Computed values

RPBE//r2SCAN+rVV10 run on Si(100)-(2×1) with H-Si-Si-H surface dimers, reaction Si-H* + V(NMe2)4 → Si-V(NMe2)3* + HNMe2 (ligand exchange on a hydrogen-ended surface), surface supercell of 1.18 nm² (remark: not checked against measurements; a lower path may exist) finished: activation barrier (from the adsorbed state) = 0.72 eV, transition-state energy (relative to the separated reactants) = 1.36 eV, reverse barrier (from the adsorbed products) = -0.39 eV, overall barrier (largest rise from any state to a later one, desorption included) = 1.75 eV
rev-vdW-DF2//r2SCAN+rVV10 run on (01-12) GaF3 with one additional GaF3 unit, reaction Ga* + F* + HCOOH(g) → Ga(HCOO)* + HF(g) at the added Ga atom (originally bonded to 6 F), cell area 2.01 nm² (remark: not checked against measurements; a state may be metastable) finished: reaction energy of the ligand's uptake = -0.59 eV
rev-vdW-DF2 run on the reaction Rh(CH2CHCH2)(CO)2* + O* → Rh(CH2CHCH)(CO)2* + OH* on Rh(211) precovered with 7.5 O per nm², 1.07 nm² cell (remark: this method missed its lab check on clean surfaces' barriers; the layer rearranges into a higher form than its reference, and a lower one may exist) finished: activation barrier from the separately adsorbed reactants = 1.07 eV
HISS run on an interstitial O2 molecule in amorphous In-Ga-Zn oxide (In:Ga:Zn = 4:1:1), mean over sites beside voids (remark: a learned potential made the glass; not checked against measurements; it may sooner change its charge at most sites; a lower hop is often missed; one hop doesn't show how mobile it is; the sites that gave a value needn't be typical) finished: lowest single-hop barrier (charge 0, O2 moves to another place) = 1.69 eV
HSE06 (relaxed in HSE06) + transition-state theory with r2SCAN prefactors run on interstitial H in a non-crystalline In-Sn-Zn mixed oxide (In:Sn:Zn = 3:1:2 by moles of metal), site mean (remark: a learned potential made the glass; not checked against measurements; in r2SCAN it would probably ionise first at some sites; a larger cell would probably lower r2SCAN's barrier at some sites) finished: log10 of the lowest-barrier hop's rate per second (charge -1, H moves among the metals, at 100 °C) = 2.6, log10 of the lowest-barrier hop's rate per second (charge -1, H moves among the metals, at 250 °C) = 5.7
r2SCAN+rVV10 run on SiO2(101) (α-cristobalite, 4.9 single silanols/nm²), band of the O-H stretch of weakly hydrogen-bonded OH bonded to Si (the higher in wavenumber of 2 such; 2 modes per cell) at the reacting site before the step O-SiMe3* + BCl3 → O-BCl2* + SiMe3Cl (earlier: SiMe3(NMe2) binds at O-H and loses NMe2 as HNMe2), simulation cell of 1.6 nm² (remark: not checked against measurements) finished: infrared intensity (per cell, field normal to the surface) = 1.6 km/mol
r2SCAN+rVV10 run on Ge-alloyed polar Pca2₁ Hf0.75Zr0.25O2 with Ge on 3.12% of cation sites, unstressed, one Hf23Zr8GeO64 SQS, +P to −P along the lowest unconstrained path located, 32 f.u. switched finished: volume per cation site (at the transition state) = 33.36 Å³, calculated band gap (at the transition state) = 4.86 eV
ωB97X-D3(BJ) run on gaseous BPhCl2, name: dichloro(phenyl)borane finished: zero-point energy = 2.695 eV
CCSD(T)//ωB97X-D3(BJ) run on gaseous HfH(NMe2)2, name: bis(dimethylamido)hydridohafnium (remark: not checked against measurements) finished: vertical ionization energy = 5.86 eV, adiabatic ionization energy = 5.73 eV, anion vertical detachment energy = 0.41 eV
r2SCAN+rVV10//rev-vdW-DF2 run on CH3N(CH3)CHCH2 adsorbed on the Al-terminated NiAl(100) surface (remark: the same calculation in rev-vdW-DF2 missed its lab check) finished: adsorption energy (negative if bound) = -2.64 eV, formation energy (against CH4(g), NH3(g) and H2(g)) = 2.33 eV
LAK ΔSCF on r2SCAN geometries run on amorphous Ga-Zn oxide (Ga:Zn = 1:1), O atom (neighbours Ga at 1.86 Å (which has 4 O), Ga at 1.86 Å (5 O), Zn at 2.21 Å (4 O), Zn at 2.27 Å (5 O); 2.61 Å from the defect) at an O vacancy (charge +2; the missing O was bonded to 2 Ga and 1 Zn; nearest metals Zn at 1.5 Å, Ga at 2.1 Å, Ga at 2.9 Å, Zn at 3.1 Å and Ga at 3.3 Å) (remark: not checked against measurements; a learned potential made the glass; includes a lasting rearrangement of the glass; without the cell's charged background, about 0.2 eV higher per unit of positive charge) finished: core-level O 1s binding-energy shift (relative to its element's mean in the defect-free film) = 0.15 eV
HSE06 on r2SCAN geometries run on amorphous In-Zn mixed oxide with a molar In-to-Zn ratio of 1:3, Zn atom (with a share of the trapped electrons; neighbours O at 1.97, 2.09 and 2.12 Å; nearest metal In at 2.55 Å; 4.7 Å from the defect) at interstitial H (charge -1; as a hydroxyl; nearest metals In at 2.6 Å, Zn at 2.7 Å, In at 2.7 Å, Zn at 2.9 Å and Zn at 2.9 Å) (remark: such values missed their lab check; a learned potential made the glass; it may ionize in a larger cell; metals trap two of the electrons, and in HSE06 such forms are almost never as stable as charge +1; includes a lasting rearrangement of the glass) finished: quadrupole coupling C_Q of ⁶⁷Zn = 27.8 MHz, field-gradient asymmetry η = 0.71
HISS run on sinoite (disilicon dinitride oxide), Cu-for-Si substitution, spin-polarized, total moment 3 μB at charge state 0 and 2 μB at charge state -1 (remark: such values missed their lab check) finished: emission width at 0 K (electron capture at charge 0) = 0.62 eV, emission width at 0 K (hole capture at charge -1) = 0.56 eV
HISS run on an O vacancy with added 2 H near the interface of amorphous HfO2 on amorphous Al2O3, 0.1 Å into the amorphous Al2O3 from interface 1 (remark: one site in one model; the passivant doesn't stay bonded at the defect; the defect moves or rebonds away from this site; a nearby site is lower; a lower state of another sort isn't counted; its depth differs with its charge; the same calculation in HSE06 missed its lab check) finished: transition level above valence band of amorphous HfO2 (+4/+2) = 3.89 eV
binary-encounter-Bethe (BEB) theory on G0W0 levels//ωB97X-D3(BJ) run on gaseous AuMe3(PMe3), name: trimethyl(trimethylphosphine)gold (remark: not checked against measurements) finished: total electron-impact ionization cross section at 10 eV = 0.693 Å², total electron-impact ionization cross section at 12 eV = 2.04 Å², total electron-impact ionization cross section at 15 eV = 5.62 Å², total electron-impact ionization cross section at 20 eV = 12.8 Å², total electron-impact ionization cross section at 30 eV = 22.8 Å², total electron-impact ionization cross section at 50 eV = 30.2 Å²
RPBE on rescaled r2SCAN geometries run on TaN [Fm-3m], free-standing 0.64 nm thick (111) film, 5 atomic layers, both faces Ta-terminated (remark: not checked against measurements) finished: excess energy over the bulk crystal (0 K, surplus atoms referred to Ta metal) = 0.464 eV/atom, excess energy per nominal surface area (0 K, surplus atoms referred to Ta metal) = 2.18 J/m²
HSE06 + one-dimensional multiphonon theory run on bixbyite diindium trioxide [Ia-3], N–vacancy defect pair (N_O–v_O), spin magnetic moments of 1 and 0 μB in charge states +2 and +1, respectively, metastable in charge state +2 (remark: one charge is never the lowest (negative U); the host also self-traps holes; the repulsion is overstated; such values missed their lab check badly, and real capture can be far faster) finished: direct multiphonon capture cross-section at 300 K (hole capture at charge +1) = 2.2e-19 cm², direct multiphonon capture cross-section at 150 K (hole capture at charge +1) = 5.3e-21 cm², direct multiphonon capture cross-section at 450 K (hole capture at charge +1) = 1.1e-18 cm², direct multiphonon capture coefficient at 300 K (hole capture at charge +1) = 1.1e-12 cm³/s, activation energy of the capture cross-section near 300 K (hole capture at charge +1) = 0.12 eV
BEEF-vdW on rev-vdW-DF2 geometries run on clean β-Ga2O3(010), ordered monolayer of the carboxylic acid C7H6O2 (R-COOH → RCOO* + H*, R = phenyl, H* on a surface anion), 1.46 molecules/nm², 1 per cell (remark: this kind of calculation missed its lab check; such changes were mostly too negative) finished: change in work function on coating (the step in the vacuum level, with no band bending) = -1.46 eV
r²SCAN run on amorphous Ga-Zn oxide (Ga:Zn = 1:5), O atom (neighbours Zn at 1.87 Å (which has 4 O), Ga at 1.87 Å (3 O), Zn at 1.91 Å (4 O); 2.42 Å from the defect) at an O vacancy (charge 0; the missing O was bonded to 1 Ga and 3 Zn; nearest metals Ga at 1.5 Å, Zn at 1.6 Å, Zn at 2.7 Å, Zn at 2.8 Å and Zn at 3.1 Å) (remark: such values missed their lab check; a learned potential made the glass) finished: quadrupole coupling C_Q of ¹⁷O = 4.39 MHz, field-gradient asymmetry η = 0.42
harmonic transition-state theory on optB88-vdW//rev-vdW-DF2 run on the reaction MoOF4* → MoF4* + O* on Mo(110) precovered with 10.7 F per nm², 1.12 nm² cell (remark: the same calculation in rev-vdW-DF2 missed its lab check on clean surfaces' barriers; the layer rearranges into a higher form than its reference, and a lower one may exist; an adsorbed state may be short-lived; the layer has a lower arrangement that the search missed; the barrier may be far too high, as the top wasn't joined to the reactant; no saddle, as the path falls straight to the products; may be too fast, as any rise to the separated fragments isn't counted) finished: log10 of the forward rate constant in s⁻¹ (200 °C) = 8.3, log10 of the forward rate constant in s⁻¹ (300 °C) = 9.1, log10 of the forward rate constant in s⁻¹ (400 °C) = 9.6
LAK on r2SCAN geometries run on amorphous In-Ga mixed oxide with a molar In-to-Ga ratio of 1:1, O atom (bonded to 3 In at 2.04 to 2.07 Å), defect-free quenched configuration #5 (remark: such values missed their lab check; a learned potential made the glass) finished: quadrupole coupling C_Q of ¹⁷O = 4.10 MHz
RPBE on r2SCAN geometries run on diantimony tritelluride, primary knock-on antimony atom, tetradymite structure, recoiling atom with 6 Te bonds, 140-atom supercell, 0 K, at the r2SCAN+rVV10 lattice, PKA moving along [-1 0.13 0.87 0.07], 18° from the nearest bond, trajectory line 0.9 Å from the Te atom 2.8 Å ahead, single trajectory, PKA energy 32.6 eV (remark: not checked against measurements) finished: energy stored in the relaxed damage = 3.08 eV
r²SCAN run on B on Zr's site in amorphous Ru50Zr50, mean over sites (remark: not checked against measurements; a learned potential made the glass; only 1 site gave a value; sites were chosen for an easy hop of the host's atom) finished: barrier to hop into a neighbouring Zr vacancy = 0.42 eV
RPBE on r2SCAN geometries run on hexagonal tantalum disilicide [P6222], vacancy-mediated Rh diffusion, substitutional on the Ta site, paired with a Ta vacancy, chemical potentials limited by the elemental phases or spontaneous vacancy formation, competing compounds neglected (remark: the same calculation in r2SCAN missed its lab check; an upper bound; a lower path may be missing; diffusion in real samples may be far faster) finished: activation energy of diffusion with equilibrium vacancies (Ta-rich) = 7.97 eV, activation energy of diffusion with equilibrium vacancies (Si-rich) = 6.63 eV
r2SCAN+rVV10//rev-vdW-DF2 run on CH3 adsorbed on Al-terminated θ-CuAl2(001) precovered with 2.2 Me-amd per nm², 1.83 nm² cell, Me-amd: N,N'-dimethylacetamidinate (remark: the same calculation in rev-vdW-DF2 missed its lab check on clean surfaces; the layer has a lower arrangement that the search missed) finished: adsorption energy (negative if bound) = -2.19 eV
r²SCAN run on amorphous In-Ga-Zn oxide (In:Ga:Zn = 3:1:1), In atom (with a share of the trapped electrons; neighbours O at 2.05, 2.06, 2.18 and 2.39 Å; nearest metal Ga at 2.66 Å; 1.82 Å from the defect) at an O vacancy holding one H (charge -1; as H on metal; the missing O was bonded to 3 In and 1 Ga; nearest metals Ga at 1.6 Å, In at 1.8 Å, In at 2.3 Å, In at 2.7 Å and In at 3.4 Å) (remark: such values missed their lab check, which had only other elements; a learned potential made the glass; metals trap two of the electrons, and in HSE06 such forms are almost never as stable as charge +1) finished: quadrupole coupling C_Q of ¹¹⁵In = -232 MHz, field-gradient asymmetry η = 0.79
HISS run on O vacancy with added 2 H near the interface of SiO2 on the polar faces of 4H-SiC, 3.1 Å from interface 1 on the amorphous SiO2 side, Si-face (0001) 4H-SiC/SiO2 interface (remark: one site in one model; its depth differs with its charge; not checked against measurements) finished: binding energy (positive if bound) relative to 2 free H atoms (charge 0 before and after) = 6.13 eV, binding energy (positive if bound) relative to 2 free H atoms (Fermi level at mid-gap of 4H-SiC) = 6.13 eV, binding energy (positive if bound) relative to 2 free H atoms (Fermi level at the CBM of 4H-SiC) = 6.13 eV
HISS run on model 3 of an N-containing O vacancy near the interface of SiO2 on Si(001), at a depth of 0.3 Å in the Si from interface 1 (remark: one site in one model; a metastable level in HSE06; includes a wider rearrangement of the stack; its depth differs with its charge; the same calculation in HSE06 missed its lab check) finished: transition level above valence band of Si (+1/0) = 0.99 eV
binary-encounter-Bethe (BEB) theory on G0W0 levels//ωB97X-D3(BJ) run on gaseous BMe2(iPr), name: isopropyldimethylborane (remark: not checked against measurements) finished: total electron-impact ionization cross section at 100 eV = 17.0 Å², total electron-impact ionization cross section at 200 eV = 13.2 Å², total electron-impact ionization cross section at 500 eV = 7.66 Å², total electron-impact ionization cross section at 1000 eV = 4.61 Å²
HSE run on ordered Hf0.5Zr0.5O2 [Pc], F–N defect pair (F_O–N_O), polar orthorhombic phase, Hf and Zr in alternate (001) planes, charge -1, spin 1/2, on the O site with 1 Hf and 2 Zr at a mean 2.11 Å and the O site with 2 Hf and 2 Zr at a mean 2.19 Å, about C1 symmetry, nucleus: Zr with 6 O at 2.11 to 2.41 Å and 1 F at 2.17 Å, with the most spin finished: net spin on the atom (in its Voronoi cell) = 0.446 electrons, net s spin on the atom (in its PAW sphere) = 0.037 electrons, net p spin on the atom (in its PAW sphere) = -0.001 electrons, net d spin on the atom (in its PAW sphere) = 0.341 electrons, net f spin on the atom (in its PAW sphere) = 0.001 electrons
BEEF-vdW on rev-vdW-DF2 geometries run on (111) face of bare gold, ordered monolayer of the phosphonic acid C2H7O3P (R-PO(OH)2 → RPO3H* + ½ H2, R = ethyl), 4.58 molecules/nm², 1 per cell (remark: not checked against measurements; without the herringbone reconstruction) finished: reaction energy per molecule (from the uncoated surface and the gas, negative if favourable) = -0.05 eV, work function of the uncoated surface = 5.34 eV
HSE06 on r2SCAN+rVV10 geometries run on cadmium-doped wurtzite ZnO (8.33% of cation sites), (0001) film under -2% biaxial strain, one quasirandom Zn44Cd4O48 supercell, lowest of the unconstrained polarization-reversal paths found, 48 f.u. reversed (remark: not checked against measurements) finished: switching barrier = 59.3 meV per formula unit